[ωB97M-V//ωB97X-D3(BJ)] gaseous MnCp(CO)(CNMe), name: carbonyl(cyclopentadienyl)(methyl isocyanide)manganese (remark: spin-contaminated): weight of Mn-centered 3d orbitals in the relaxed anion's excess-electron orbital = 60 %, weight of C-centered 2p orbitals in the relaxed anion's excess-electron orbital = 24 %, weight of O-centered 2p orbitals in the relaxed anion's excess-electron orbital = 13 %, rms radius of the anion orbital holding the extra electron after geometry relaxation = 1.5 Å